Simulation summary

According to ωB97X-D3(BJ), the product complex of the gas-phase ligand exchange Mo(CH2CHCH2)Cp(CO)2 + SiH2Cl2 → MoHCp(CO)2 + SiHCl2CH2CHCH2 (singlet) has a bond order (Mayer) of the shorter extra carbon–hydrogen bond joining the two reactants of 0.13, a C–H bond length for the longer additional bond between the two reactants of 1.93 Å, a Mayer bond order of the longer additional C-H bond between the two reactants of 0.13 and a sum of Hirshfeld charges on the atoms of the first reactant of 0.17 e.